Calculated properties

## (101̄0) La₃CoAl₃Si₂ surface in P6̄2m, 18.4-Å-thick slab
DFT-PBEsol results
γ_surf: 1.16 J m-2

## Mg5Pd6Sn in P2/m, (001) surface, 13.2 Å film
DFT-HSE06 results
remark: doubtful: it includes the strain energy of another functional's geometry
γ_surf: 1.18 J m-2

## (001) PtPd₈Sn₂ surface in Immm, 11.8-Å-thick slab
HISS results
remark: doubtful: it includes the strain energy of another functional's geometry
γ_surf: 1.45 J m-2

## (0001) MoPd₂ surface in R3̄m, 20.2-Å-thick slab
BLYP results
γ_surf: 0.68 J m-2

## (110) RhCoZnSn surface in F4̄3m, 8.6-Å-thick slab
DFT-PBEsol results
γ_surf: 1.43 J m-2

## scheelite-type CaMoO4 in I41/a, (001) surface, 5.7 Å film
DFT-r2SCAN results
γ_surf: 0.53 J m-2

## (112̄0) CsAcS₂ surface in R3m, 8.8-Å-thick slab
mBEEF results
remark: doubtful: it includes the strain energy of another functional's geometry
γ_surf: 0.52 J m-2

## (100) K₂NaSbO₄ surface in I4̄, 9.2-Å-thick slab
DFT-PBEsol results
γ_surf: 0.33 J m-2

## Sr2AgGa in P4/mmm, (110) surface, 13.5 Å film
AM05 results
remark: doubtful: it includes the strain energy of another functional's geometry
γ_surf: 0.64 J m-2

## (010) MgGa surface in Cmcm, 9.8-Å-thick slab
DFT-PBEsol results
γ_surf: 0.77 J m-2

## (110) La₄Ag₃Cu surface in P4/mmm, 13.1-Å-thick slab
DFT-r2SCAN results
γ_surf: 0.81 J m-2

## (112̄0) MgLaNi₂P₂ surface in P3̄m1, 5.9-Å-thick slab
PET-OMat-S (machine-learned potential) results
γ_surf: 1.15 J m-2